When the (010) facet of strontium pyrotantalate (Cmcm) (Sr termination above 2 O) is calculated with r2SCAN meta-GGA, the Δz of surface Sr (positive away from the slab center) is -0.64 Å.
We ran r2SCAN meta-GGA on the (101) facet of CuAl2-type Ta2Ni (Ta termination above Ni) and found that its Δz of surface Ta (positive away from the slab center) is -0.20 Å.
We ran r²SCAN+rVV10 on the (001) facet of C9H11Cd2NO13 (P-1) (a half-occupied layer of H termination above H2O) and found that its Δz of surface H (positive away from the slab center) is 0.18 Å.
When the (001) surface of Y2Cr2Si2C (C2/m) (ending in Si over Y) is calculated with r2SCAN meta-GGA, the Δz of surface Si (positive away from the slab center) is -0.02 Å.
When the (10-10) facet of YIr3Ga2 intermetallic (P6/mmm) (a half-occupied layer of Ir termination above Ga) is calculated with r2SCAN meta-GGA, the Δz of surface Ir (positive away from the slab center) is -0.39 Å.
When the (10-10) facet of Y3As2Te (P-3m1) (Y (out of YAs) termination above As (out of YAs) and YTe) is calculated with r²SCAN+rVV10, the Δz of surface Y (positive away from the slab center) is -0.36 Å.
When the (001) facet of MgNi2O3(O2) (Cmcm) (O termination above Ni) is calculated with r2SCAN meta-GGA, the Δz of surface O (positive away from the slab center) is -0.04 Å.
When the (010) facet of Cu2CdGeSe3S (Cm) (CuSe termination above CdGeSeS) is calculated with r2SCAN meta-GGA, the Δz of surface Se (positive away from the slab center) is 0.24 Å and the Δz of surface Cu (positive away from the slab center) is -0.71 Å.
When the (110) surface of Mg8Ga (I4/mmm) (ending in 3 Mg over Mg2Ga) is calculated with r2SCAN meta-GGA, the Δz of surface Mg (positive away from the slab center) is -0.04 Å.
When the (101) surface of Ba2O (P4/nmm) (ending in Ba over O) is calculated with r²SCAN+rVV10, the Δz of surface Ba (positive away from the slab center) is 0.08 Å.
When the (130) surface of ScAlGe (Cmcm) (ending in Ge over Sc) is calculated with r2SCAN meta-GGA, the Δz of surface Ge (positive away from the slab center) is 0.05 Å.
We ran r²SCAN+U on the (110) surface of ZnVO3 (Cmcm) (ending in Zn over 3 O) and found that its Δz of surface Zn (positive away from the slab center) is -0.64 Å.
We ran r2SCAN meta-GGA on the (021) facet of zirconium iron silicide Zr3Fe2Si3 (Cmcm) (Zr termination above Si) and found that its Δz of surface Zr (positive away from the slab center) is -0.24 Å.
We ran r2SCAN meta-GGA on the (111) facet of α′-Ag3In (Ag3In termination above Ag3In) and found that its Δz of surface Ag (positive away from the slab center) is -0.04 Å and its Δz of surface In (positive away from the slab center) is 0.27 Å.
When the (001) facet of hafnium tantalum nitride HfTaN (P4/nmm) (N termination above Hf) is calculated with r2SCAN meta-GGA, the Δz of surface N (positive away from the slab center) is 0.02 Å.
When the (001) facet of ErBi2O4Br (P4/mmm) (a half-occupied layer of Br termination above Bi) is calculated with r2SCAN meta-GGA, the Δz of surface Br (positive away from the slab center) is -0.27 Å.
When the (111) facet of ZrRh2Pt intermetallic (P4/mmm) (ZrRh2Pt termination above ZrRh2Pt) is calculated with r2SCAN meta-GGA, the Δz of surface Zr (positive away from the slab center) is -0.08 Å, the Δz of surface Rh (positive away from the slab center) is -0.06 Å and the Δz of surface Pt (positive away from the slab center) is -0.04 Å.
When the (100) facet of HfNi5 intermetallic (F-43m) (a half-occupied layer of Ni termination above 2 Ni) is calculated with r2SCAN meta-GGA, the Δz of surface Ni (positive away from the slab center) is -0.40 Å.
We ran r2SCAN meta-GGA on the (001) facet of strontium azide (Fddd) (a half-occupied layer of N termination above Sr) and found that its Δz of surface N (positive away from the slab center) is 0.05 Å.
We ran r2SCAN meta-GGA on the (10-10) facet of titanium tantalum gallium carbide TiTaGaC (P63mc) (Ga (out of TiTaGa) termination above TiTa (out of TiTaGa) and 2 C) and found that its Δz of surface Ga (positive away from the slab center) is -0.25 Å.
When the (100) facet of niobium aluminum carbide Nb3Al2C (P4132) (Nb termination above Al) is calculated with r2SCAN meta-GGA, the Δz of surface Nb (positive away from the slab center) is -0.13 Å.
When the (201) facet of silver copper fluoride Ag2CuF4 (Cmmm) (F termination above Ag2CuF2) is calculated with r2SCAN meta-GGA, the Δz of surface F (positive away from the slab center) is -0.14 Å.
When the (001) facet of Sr2SnGeTe4 (P2/m) (a half-occupied layer of SnGe termination above 2 Te) is calculated with r²SCAN+rVV10, the Δz of surface Ge (positive away from the slab center) is -0.57 Å and the Δz of surface Sn (positive away from the slab center) is -0.30 Å.
When the (20-1) facet of Cu2ZrTe2Se (C2/m) (Se termination above Te) is calculated with r2SCAN meta-GGA, the Δz of surface Se (positive away from the slab center) is -0.04 Å.
When the (110) facet of fergusonite lutetium niobate (LuO termination above O) is calculated with r2SCAN meta-GGA, the Δz of surface Lu (positive away from the slab center) is -0.33 Å and the Δz of surface O (positive away from the slab center) is 0.15 Å.
We ran r2SCAN meta-GGA on the (10-1) facet of Ca2LaSbO6 (P21/c) (O termination above O, O and Ca2LaSb) and found that its Δz of surface O (positive away from the slab center) is -0.34 Å.
When the (010) facet of orthorhombic perovskite LaTmO3 (a half-occupied layer of LaO termination above O) is calculated with r2SCAN meta-GGA, the Δz of surface La (positive away from the slab center) is -0.05 Å and the Δz of surface O (positive away from the slab center) is -0.06 Å.
When the (101) facet of strontium orthoplumbate (Pbam) (O termination above O) is calculated with r2SCAN meta-GGA, the Δz of surface O (positive away from the slab center) is -0.61 Å.
When the (10-11) surface of Ba2NCl (R-3m) (ending in half a plane of Cl over Ba) is calculated with r²SCAN+rVV10, the Δz of surface Cl (positive away from the slab center) is -0.03 Å.
When the (100) facet of gadolinium copper arsenide GdCuAs2 (P4/nmm) (GdCuAs2 termination above GdCuAs2) is calculated with r2SCAN meta-GGA, the Δz of surface Gd (positive away from the slab center) is -0.18 Å and the Δz of surface Cu (positive away from the slab center) is -0.36 Å.
We ran r2SCAN meta-GGA on the (20-1) facet of gallium tin oxide Ga4SnO8 (C2/m) (O termination above Ga) and found that its Δz of surface O (positive away from the slab center) is 0.03 Å.
When the (0001) facet of scandium iron germanide ScFe6Ge6 (P6/mmm) (a half-occupied layer of Ge termination above Ge) is calculated with r2SCAN meta-GGA, the Δz of surface Ge (positive away from the slab center) is 0.10 Å.